DFT results

Zr3C (R-3m), (11-20) surface, 9.7 Å film
functional: GAM
remark: doubtful: it includes the strain energy of another functional's geometry
specific surface energy: 2.26 J/m²

TiIrCuAl intermetallic (F4̄3m), (110) surface, 8.5 Å thick
functional: r²SCAN+D3(BJ)-ATM
specific surface energy: 2.13 J/m²